crystal	system	method	remark	infrared intensity (per cell, field normal to the surface) [km/mol]
α-cristobalite SiO2(101) surface with 4.9 single silanol groups per nm²	band of the symmetric C-H stretch of CH3 bonded to N (4 modes per cell) at the reacting site after the step O-H* + HfCp(NMe2)3 → O-Hf(C5H5)(NMe2)2* + HNMe2, cell area 1.6 nm²	PBEsol	not checked against measurements; the product may have lower forms	40
H-covered Si(110)	band of the Si-H stretch of SiH bonded to Ge and two Si (2 modes per cell) at the reacting site before the step H* + H* → H2(g) (at two bonded surface atoms (Si-H and Ge-H)), 1.3 nm² cell	r2SCAN+rVV10	not checked against measurements; this method's intensities are noisy on Si and Ge, and weak ones by twofold or more	24